With rev-vdW-DF2, we obtain for an intermetallic Rh2Al3(10-10) slab (P-3m1, trigonal) (10.8 Å thin film) (remark: doubtful: it includes the strain energy of another functional's geometry) a surface energy per unit area of 2.0 J m⁻².
With GGA-PBEsol, we obtain for Li4Ba2SrCaP4 (C2/m) a calculated density of 3.449 g/cm³, a nearest-neighbor distance averaged over all atoms of 2.733 Å, an a-axis length of 17.62 Å, a unit-cell edge length b of 4.400 Å, a cell parameter along the c axis of 7.630 Å and a β angle of the conventional unit cell of 115.6 deg.
With HSE, we obtain for an Al-for-C substitution (site 1 of 3) in Cu2C3S3 (P-1, triclinic) (site fraction 1/12) an electronic density of states near the Fermi level (within about 0.4 eV) of 0.171 states/eV per atom.
With r²SCAN, we obtain for Mg substituting for Bi in Ba2BiNbO6 (C2/c) (1 in 4) a substitutional energy of -3.0 eV.
With r2SCAN+SOC, we obtain for a (010)-oriented surface of mercury indium lead chloride (HgIn2PbCl4) (C2/m, monoclinic) (8.7 Å thin film) (remark: doubtful: it includes the strain energy of another functional's geometry) a surface energy per unit area of 0.2 J m⁻².
With vdW-DF2, we obtain for a Mg-for-Zn substitution (site 2 of 2) in cadmium zinc sulfide (CdZn2S3) (P63mc, hexagonal) (site fraction 1/16) (remark: doubtful: it includes the strain energy of another functional's geometry) a substitutional energy of -1.7 eV.
Calculations on a Pb-for-Al substitution (site 2 of 5) in intermetallic MgLa2Al7 (P-4m2, tetragonal) (site fraction 1/28) with GGA-PBEsol yield an electronic density of states near the Fermi level (within about 0.4 eV) of 0.474 states/eV per atom.
With r²SCAN, we obtain for a neutral Sb vacancy (next to 2 Ba, 3 Ga and 1 Sn) in BaGaSnSb3 (P21/m) (24-atom cell) a mean radial shift ⟨Δr⟩ of the defect's first neighbours (negative if inward) of -0.164 Å and a greatest distance moved by any host atom of 0.394 Å.
Calculations on scandium hafnium boride (ScHf2B6) (P-31m, trigonal) with r²SCAN yield an a-axis length of 5.434 Å and a cell parameter along the c axis of 3.488 Å.
With vdW-DF-cx, we obtain for an intermetallic LaPt(110) slab (Fm-3m, cubic) (8.4 Å thin film) (remark: doubtful: it includes the strain energy of another functional's geometry) a surface energy per unit area of 1.2 J m⁻².
Calculations on a neutral Te vacancy defect (site 2 of 2) in Zn4SSeTe2 (R3m, rhombohedral) (32 atoms per supercell) with GW (G0W0 from r2SCAN) (remark: doubtful: the step to a band edge, which was taken from another method's bands, may not hold here) yield a theoretical largest eigenvalue gap in the neighborhood of the Fermi level of 1.270 eV and a theoretical energy gap between occupied and unoccupied states of 1.270 eV.
With HSE12s, we obtain for a neutral Mn-on-In antisite defect in intermetallic Zr6MnIn2 (P-62m, hexagonal) (27 atoms per supercell) an electronic density of states near the Fermi level (within about 0.4 eV) of 0.974 states/eV per atom.
Calculations on a neutral Sn vacancy (site 1 of 2) in Sn4PtS10 (P-3m1) (45-atom cell, from the pure elements) with PET-OMat-S+D3(BJ) (machine-learned potential) yield a formation energy E_f of 5.0 eV.
Calculations on intermetallic Fe4Co3Mn (Pmmm, orthorhombic) with GGA-PBEsol yield an electronic density of states near the Fermi level (within about 0.4 eV) of 0.973 states/eV per atom, a spin polarisation in the vicinity of the Fermi level of -8.05 % and a maximum site-projected spin moment of 2.721 Bohr magnetons.
Calculations on an intermetallic AgCd(110) slab (Pm-3m, cubic) (9.4 Å thin film) with PET-MAD-S 1.6 (machine-learned potential) yield a surface energy per unit area of 0.8 J m⁻².
With PBEsol+DMFT, we obtain for a (100)-oriented surface of molybdenum aluminum antimonide (MoAlSb) (I4mm, tetragonal) (3.4 Å thin film) a largest persistent d-electron local moment in the paramagnet of 0.754 Bohr magnetons, a largest equal-time local magnetic moment of any d shell of 2.008 Bohr magnetons and a quasiparticle mass enhancement of 1.591.